Computed values

O vacancy near the interface of nitrided SiO2 on 4H-SiC(11-20), 5.3 Å deep in the a-SiO₂ layer measured from interface 1, bonded to 2 Si
functional: HSE
remark: one site in one model; one charge is only metastable; this method missed its lab check; includes rebonding
vertical level above valence band of 4H-SiC (charge +1 to 0): 3.38 eV
relaxation energy after the vertical transition (charge +1 to 0): 4.27 eV
mass-weighted displacement ΔQ between the charge states (+1/0): 9.6 amu^½ Å